First-principles data

DFT-r2SCAN predicts that orthorhombic TiNbSi (Pnma, no. 62) has a modulus of the niobium nuclear quadrupole coupling e²Qq/h of 15.9 MHz, a highest nuclear quadrupole resonance frequency of niobium of 2.56 MHz, an EFG tensor eigenvalue Vzz for Si of -2.71 ×10²¹ V/m² and an asymmetry parameter of the electric field gradient at Si of 0.06.
r2SCAN+rVV10 gives monoclinic Li2Tl3InI6 (C2/m, no. 12) a modulus of the indium nuclear quadrupole coupling e²Qq/h of 49.3 MHz and a highest nuclear quadrupole resonance frequency of indium of 8.05 MHz.